elementary step CH3OH* → CH3O* + H* on CH2CHCH2-covered Rh(211) with 2.8 preadsorbed CH2CHCH2 per nm², surface cell area 1.07 nm² by harmonic transition-state theory on RPBE//rev-vdW-DF2 (remark: the reactant is unbound in this method, so this means little) => lg(k_fwd/s⁻¹) at 200 °C 5.3, lg(k_fwd/s⁻¹) at 300 °C 6.5, lg(k_fwd/s⁻¹) at 400 °C 7.4
reaction CH2C(CH)N* → CH2CN* + CH* on Al/Cu-terminated η2-CuAl(001) (axes b < c < a) by harmonic transition-state theory on r2SCAN+rVV10//rev-vdW-DF2 (remark: the same calculation in rev-vdW-DF2 missed its lab check on barriers; the surface itself rearranges) => lg(k_fwd/s⁻¹) at 200 °C 0.1, lg(k_fwd/s⁻¹) at 300 °C 2.6, lg(k_fwd/s⁻¹) at 400 °C 4.3
scission of surface-bound HCOOH into surface-bound HCO and OH on Ru(0001) predosed with O to 5.9 atoms/nm², surface cell area 1.02 nm² by harmonic transition-state theory on r2SCAN+rVV10//rev-vdW-DF2 (remark: the same calculation in rev-vdW-DF2 missed its lab check on clean surfaces' barriers; the barrier may be too high, as the path starts above the reactants' lowest state) => lg(k_fwd/s⁻¹) at 200 °C 3.2, lg(k_fwd/s⁻¹) at 300 °C 4.8, lg(k_fwd/s⁻¹) at 400 °C 5.9, log10 of the reverse rate constant in s⁻¹ at 300 °C, per site at unit coverages 5.3
SiCl2OC(CH3)(CHC(CH3)(O))* → acac* + SiCl2* step on ScSi(010) (Sc/Si termination, axes c < a < b), acac: acetylacetonate by harmonic transition-state theory on optB88-vdW//rev-vdW-DF2 (remark: the same calculation in rev-vdW-DF2 missed its lab check on barriers; the barrier may be too low, as DFT didn't follow the whole path) => lg(k_fwd/s⁻¹) at 200 °C 4.9, lg(k_fwd/s⁻¹) at 300 °C 6.5, lg(k_fwd/s⁻¹) at 400 °C 7.6, log10 of the reverse rate constant in s⁻¹ at 300 °C, per site at unit coverages 1.0
reaction Al(iPr-amd)(CH3)* → Al(iPr-amd)* + CH3* on Al/Cu-terminated θ-CuAl2(101), iPr-amd: N,N'-diisopropylacetamidinate by harmonic transition-state theory on RPBE//rev-vdW-DF2 => lg(k_fwd/s⁻¹) at 200 °C 11.6, lg(k_fwd/s⁻¹) at 300 °C 12.0, lg(k_fwd/s⁻¹) at 400 °C 12.2, log10 of the reverse rate constant in s⁻¹ at 300 °C, per site at unit coverages 9.3
Al(CH3CH(CH2)CH3)3* → Al(CH3CH(CH2)CH3)2* + CH3CH(CH2)CH3* over Al3Sc(111), Al/Sc-terminated, at 3.4 preadsorbed N(CH3)2 per nm², surface cell area 2.03 nm² by harmonic transition-state theory on rev-vdW-DF2 (remark: this method missed its lab check on clean surfaces' barriers; the layer rearranges into a higher form than its reference, and a lower one may exist; the barrier may be far too high, as the top wasn't joined to the reactant; getting through the layer probably has a higher barrier; no saddle, as the path falls straight to the products; may be too fast, as any rise to the separated fragments isn't counted) => lg(k_fwd/s⁻¹) at 200 °C 5.3, lg(k_fwd/s⁻¹) at 300 °C 6.1, lg(k_fwd/s⁻¹) at 400 °C 6.7, log10 of the reactive uptake coefficient at 300 °C, excluding site blocking by the layer -8.6
NH3* decomposition to NH2* and H* on the (110) face of molybdenum carrying 1.7 acetylacetonate groups per square nanometer, 1.75 nm² cell, acac: acetylacetonate by harmonic transition-state theory on RPBE//rev-vdW-DF2 (remark: the search may have missed a lower arrangement of the layer) => lg(k_fwd/s⁻¹) at 200 °C 4.5, lg(k_fwd/s⁻¹) at 300 °C 5.9, lg(k_fwd/s⁻¹) at 400 °C 6.9, log10 of the reverse rate constant in s⁻¹ at 300 °C, per site at unit coverages -2.8
the reaction CHC* → CH* + C* on Ir(111) precovered with 5.8 N per nm², 1.03 nm² cell by harmonic transition-state theory on optB88-vdW//rev-vdW-DF2 (remark: the same calculation in rev-vdW-DF2 missed its lab check on clean surfaces' barriers; the layer rearranges into a higher form than its reference, and a lower one may exist) => lg(k_fwd/s⁻¹) at 200 °C -1.4, lg(k_fwd/s⁻¹) at 300 °C 1.0, lg(k_fwd/s⁻¹) at 400 °C 2.8
H-transfer step AlH(N(CH3)3)* → Al(N(CH3)3)* + H* on the Al-terminated Ni2Al3(10-11) surface by harmonic transition-state theory on optB88-vdW//rev-vdW-DF2 (remark: the same calculation in rev-vdW-DF2 missed its lab check on barriers) => lg(k_fwd/s⁻¹) at 200 °C 10.3, lg(k_fwd/s⁻¹) at 300 °C 10.8, lg(k_fwd/s⁻¹) at 400 °C 11.1, log10 of the reverse rate constant in s⁻¹ at 300 °C, per site at unit coverages 7.7
CH3CH(CH3)NH2(a) → CH3CH(CH2)NH2(a) + H(a) on the Al-terminated (100) face of NiAl by harmonic transition-state theory on RPBE//rev-vdW-DF2 => lg(k_fwd/s⁻¹) at 200 °C 0.6, lg(k_fwd/s⁻¹) at 300 °C 2.6, lg(k_fwd/s⁻¹) at 400 °C 4.0, log10 of the reverse rate constant in s⁻¹ at 300 °C, per site at unit coverages -2.6, log10 of the reactive sticking coefficient at 300 °C -7.8
the reaction SiH2F* → SiH2* + F* on Si-terminated ZrSi2(021) (axes c < a < b) by harmonic transition-state theory on rev-vdW-DF2 (remark: this method missed its lab check on barriers) => lg(k_fwd/s⁻¹) at 200 °C 4.9, lg(k_fwd/s⁻¹) at 300 °C 6.2, lg(k_fwd/s⁻¹) at 400 °C 7.1, log10 of the reverse rate constant in s⁻¹ at 300 °C, per site at unit coverages 5.0
step HCl* → Cl* + H* on the Si-terminated CoSi2(111) surface with a Cl precoverage of 9.9 nm⁻², surface cell area 1.12 nm² by harmonic transition-state theory on rev-vdW-DF2 (remark: this method missed its lab check on clean surfaces' barriers; the surface itself rearranges; the layer rearranges into a lower form than its reference; the layer has a lower arrangement that the search missed; counts from the reactant's rearranged layer; may include a further rebuilding of the surface) => lg(k_fwd/s⁻¹) at 200 °C 0.5, lg(k_fwd/s⁻¹) at 300 °C 2.3, lg(k_fwd/s⁻¹) at 400 °C 3.7
splitting of surface-bound AlCl3 into adsorbed AlCl2 and one chlorine adatom on the aluminum-terminated (110) face of Al3Ta precovered with 7.2 bromine atoms per square nanometer, surface cell area 1.4 nm² by harmonic transition-state theory on r2SCAN+rVV10//rev-vdW-DF2 (remark: the same calculation in rev-vdW-DF2 missed its lab check on clean surfaces' barriers; the surface itself rearranges; the layer has a lower arrangement that the search missed; may include a further rebuilding of the surface; may be too fast, as any rise to the separated fragments isn't counted) => lg(k_fwd/s⁻¹) at 200 °C 2.5, lg(k_fwd/s⁻¹) at 300 °C 4.1, lg(k_fwd/s⁻¹) at 400 °C 5.3
dissociation of adsorbed SiH2I2 into adsorbed SiHI2 and H on Co/Si-terminated CoSi(100) at a preadsorbed Si coverage of 13.7 nm⁻², surface cell area 1.17 nm² by harmonic transition-state theory on r2SCAN+rVV10//rev-vdW-DF2 (remark: the same calculation in rev-vdW-DF2 missed its lab check on clean surfaces' barriers; the slab's lower magnetic state isn't used) => lg(k_fwd/s⁻¹) at 200 °C 8.9, lg(k_fwd/s⁻¹) at 300 °C 9.6, lg(k_fwd/s⁻¹) at 400 °C 10.0, log10 of the reverse rate constant in s⁻¹ at 300 °C, per site at unit coverages 0.5, log10 of the reactive sticking coefficient at 300 °C -2.2
reaction Al(EtCp)(CH3)* → Al(EtCp)* + CH3* on Al/Ru-terminated RuAl(110) by harmonic transition-state theory on optB88-vdW//rev-vdW-DF2 (remark: the same calculation in rev-vdW-DF2 missed its lab check on barriers; an adsorbate's ring lies on the surface, and has nearly left its metal) => lg(k_fwd/s⁻¹) at 200 °C 6.1, lg(k_fwd/s⁻¹) at 300 °C 7.1, lg(k_fwd/s⁻¹) at 400 °C 7.8
reaction NH2* + O* → NH* + OH* on Al-terminated D023-ZrAl3(110) by harmonic transition-state theory on r2SCAN+rVV10//rev-vdW-DF2 (remark: the same calculation in rev-vdW-DF2 missed its lab check on barriers) => base-10 logarithm of the per-site forward rate constant in s⁻¹ at 200 °C and unit coverages -0.8, base-10 logarithm of the per-site forward rate constant in s⁻¹ at 300 °C and unit coverages 1.6, base-10 logarithm of the per-site forward rate constant in s⁻¹ at 400 °C and unit coverages 3.3, log10 of the reverse rate constant in s⁻¹ at 300 °C, per site at unit coverages 7.0
dissociation of adsorbed SiCl4 into SiCl3* and Cl* on Si-terminated MoSi2(112) (tetragonal phase) bearing 2.4 (CH3)3CN per nm², surface cell area 1.65 nm² by harmonic transition-state theory on optB88-vdW//rev-vdW-DF2 (remark: the same calculation in rev-vdW-DF2 missed its lab check on clean surfaces' barriers; the barrier may be too high, as the path starts above the reactants' lowest state; the surface itself rearranges; the layer rearranges into a higher form than its reference, and a lower one may exist; the barrier may be too low, as DFT didn't follow the whole path; may be too fast, as any rise to the separated fragments isn't counted) => lg(k_fwd/s⁻¹) at 200 °C -3.0, lg(k_fwd/s⁻¹) at 300 °C -0.1, lg(k_fwd/s⁻¹) at 400 °C 1.9, log10 of the reactive uptake coefficient at 300 °C, excluding site blocking by the layer -11.3
the reaction Hf(HCl)NCl* → HfNCl* + HCl* on Hf/N-terminated HfN(100) by harmonic transition-state theory on rev-vdW-DF2 (remark: this method missed its lab check on barriers; freeing the products takes more than this barrier; a reactant or product has no intact minimum) => lg(k_fwd/s⁻¹) at 200 °C 10.2, lg(k_fwd/s⁻¹) at 300 °C 10.7, lg(k_fwd/s⁻¹) at 400 °C 11.0
SiClF2* → SiClF* + F* on Si-terminated HfSi(210) (b < c < a) by harmonic transition-state theory on r2SCAN+rVV10//rev-vdW-DF2 (remark: the same calculation in rev-vdW-DF2 missed its lab check on barriers) => lg(k_fwd/s⁻¹) at 200 °C 8.6, lg(k_fwd/s⁻¹) at 300 °C 9.4, lg(k_fwd/s⁻¹) at 400 °C 9.9, log10 of the reverse rate constant in s⁻¹ at 300 °C, per site at unit coverages 9.3